DFT-PBE predicts that orthorhombic Mo4PtB4 (P222_1) has a B0 of 293 GPa.